Within DFT (r2SCAN), MgHgZn$_{4}$O$_{6}$ (space group Cm) (remark: doubtful: it includes the strain energy of another functional's geometry) is found to have an energy relative to the composition-weighted average of MgZn$_{2}$O$_{3}$ and HgZn$_{2}$O$_{3}$ in their Cm forms of 4.357 meV per atom.